First-principles data

* TiFeCo$_4$ (F-43m, No. 216): PET-OMat-S (machine-learned potential) shear modulus (Hill average) 67.84 GPa, Young's modulus (Hill average) 179.7 GPa, elastic constant C11 241.4 GPa, elastic constant C12 135.0 GPa, elastic constant C44 79.81 GPa, Poisson's ratio (Hill average) 0.324
* IrPd$_3$ (Pm-3m, No. 221), using the IrRh$_3$ cell parameters: PET-OMat-S (machine-learned potential) shear modulus (Hill average) 100.4 GPa, Young's modulus (Hill average) 268.7 GPa, elastic constant C11 366.9 GPa, elastic constant C12 231.2 GPa, elastic constant C44 130.6 GPa, Poisson's ratio (Hill average) 0.338
* MgZn3S3Se (Cm): PET-OMAD-S+D3(BJ) (machine-learned potential) shear modulus (Hill average) 26.05 GPa, Young's modulus (Hill average) 69.66 GPa, Poisson's ratio (Hill average) 0.337, longitudinal speed of sound in a polycrystal 5.103 km/s, transverse speed of sound in a polycrystal 2.531 km/s, elastic Debye temperature 310.6 K
* Fe$_2$CrCSn (P4/mmm, No. 123): HSE06 hybrid DFT (remark: doubtful) shear modulus (Hill average) 32.84 GPa, Young's modulus (Hill average) 86.02 GPa, elastic constant C11 153.4 GPa, elastic constant C12 58.75 GPa, elastic constant C13 26.49 GPa, elastic constant C33 150.4 GPa
* PtCo$_2$Cu$_2$Al$_5$ (C2/m, No. 12): MACE-MPA-0 (machine-learned potential) shear modulus (Hill average) 67.67 GPa, Young's modulus (Hill average) 175.1 GPa, Poisson's ratio (Hill average) 0.294, longitudinal speed of sound in a polycrystal 5.791 km/s, transverse speed of sound in a polycrystal 3.128 km/s, elastic Debye temperature 433.3 K
* BeHgZn3Se5 (Imm2): PET-OMAD-S (machine-learned potential) shear modulus (Hill average) 26.89 GPa, Young's modulus (Hill average) 70.52 GPa, Poisson's ratio (Hill average) 0.311, longitudinal speed of sound in a polycrystal 4.063 km/s, transverse speed of sound in a polycrystal 2.126 km/s, elastic Debye temperature 251.4 K
* Hg$_2$Cd$_2$S$_2$TeSe (P1, No. 1): PET-OMAD-S (machine-learned potential) shear modulus (Hill average) 14.11 GPa, Young's modulus (Hill average) 38.72 GPa, highest zone-centre vibration of the computed cell 270.4 cm⁻¹, energy relative to the R3m order -6.800 meV/atom, Poisson's ratio (Hill average) 0.372, longitudinal speed of sound in a polycrystal 3.234 km/s
* CrNbN2 (Cm): MACE-MPA-0 (machine-learned potential) shear modulus (Hill average) 115.8 GPa, Young's modulus (Hill average) 301.7 GPa, highest zone-centre vibration of the computed cell 501.8 cm⁻¹, Poisson's ratio (Hill average) 0.303, longitudinal speed of sound in a polycrystal 7.480 km/s, transverse speed of sound in a polycrystal 3.979 km/s
* CaPb$_2$Te$_3$ (P-3m1, No. 164), using the SrPb$_2$Te$_3$ cell parameters: r2SCAN meta-GGA shear modulus (Hill average) 22.36 GPa, Young's modulus (Hill average) 54.86 GPa, elastic constant C11 60.90 GPa, elastic constant C12 15.81 GPa, elastic constant C13 23.10 GPa
* ZrNb2MoB4 (R-3m): PET-OMAD-S (machine-learned potential) shear modulus (Hill average) 131.8 GPa, Young's modulus (Hill average) 323.2 GPa, elastic constant C11 359.4 GPa, elastic constant C12 101.9 GPa, elastic constant C13 131.9 GPa, elastic constant C33 319.4 GPa
* Mg2NiAg (Fm-3m): MACE-MPA-0 (machine-learned potential) shear modulus (Hill average) 21.61 GPa, Young's modulus (Hill average) 58.70 GPa, elastic constant C11 78.43 GPa, elastic constant C12 63.99 GPa, elastic constant C44 43.18 GPa, Poisson's ratio (Hill average) 0.358
* CdPt5Pd2 (I4/mmm): MACE-MPA-0 (machine-learned potential) shear modulus (Hill average) 59.53 GPa, Young's modulus (Hill average) 161.4 GPa, elastic constant C11 234.0 GPa, elastic constant C12 162.5 GPa, elastic constant C13 162.5 GPa, elastic constant C33 238.6 GPa
* AgPtAu6 (I4/mmm): EAM (force field) shear modulus (Hill average) 30.90 GPa, Young's modulus (Hill average) 87.30 GPa, elastic constant C11 187.4 GPa, elastic constant C12 153.1 GPa, elastic constant C13 157.1 GPa, elastic constant C33 192.3 GPa
* CoPO (P213): PET-OMAD-S (machine-learned potential) shear modulus (Hill average) 104.7 GPa, Young's modulus (Hill average) 265.9 GPa, elastic constant C11 400.5 GPa, elastic constant C12 89.00 GPa, elastic constant C44 79.82 GPa, Poisson's ratio (Hill average) 0.270
* Ca2RuPdZn (Imm2): PET-OMat-S (machine-learned potential) shear modulus (Hill average) 25.24 GPa, Young's modulus (Hill average) 67.21 GPa, Poisson's ratio (Hill average) 0.331, longitudinal speed of sound in a polycrystal 4.251 km/s, transverse speed of sound in a polycrystal 2.135 km/s, elastic Debye temperature 257.7 K
* Ta2PdSi2 (P4/mbm): SevenNet-l3i5 (machine-learned potential) shear modulus (Hill average) 56.97 GPa, Young's modulus (Hill average) 155.1 GPa, elastic constant C11 261.0 GPa, elastic constant C12 138.1 GPa, elastic constant C13 172.9 GPa, elastic constant C33 199.1 GPa